DFT results

rock salt plutonium monoarsenide, (1 1 0) slab, d_slab = 12.2 Å | GGA-PBEsol | average distance from each atom to its closest neighbor: 2.832 angstrom | film thickness (nucleus to nucleus): 10.09 angstrom | minimum interatomic distance: 2.805 angstrom
LaPdGe2Si (I4mm), (1 0 0) slab, d_slab = 11.1 Å | r2SCAN meta-GGA | average distance from each atom to its closest neighbor: 2.602 angstrom | film thickness (nucleus to nucleus): 9.266 angstrom | minimum interatomic distance: 2.381 angstrom